Computed values

Crystal, Symmetry, Method, Color coordinate L*, Redness (a*), b* value, CIELAB chroma
Sc4CuC2Sb, P-6m2, DFT-r2SCAN, 75, -1, -1, 1
Ni6GaAs, P4/mmm, DFT-r2SCAN, 86, -1, 7, 7
Cu4 Si4 Ta5, #87, DFT-r2SCAN, 76, 1, 4, 4
Ba2 Ge3 Si1 Zn4, #115, DFT-r2SCAN, 76, -2, -5, 5
beta1-PdZn, -, DFT-r2SCAN, 78, 6, 6, 9
Ca5Cu2Cd, I4/mcm, DFT-r2SCAN, 88, -1, 5, 5
Ga1 Nd1 Ni1, #62, DFT-r2SCAN, 78, -2, 3, 4
Ir8 Ni1, #139, DFT-r2SCAN, 90, -1, 2, 2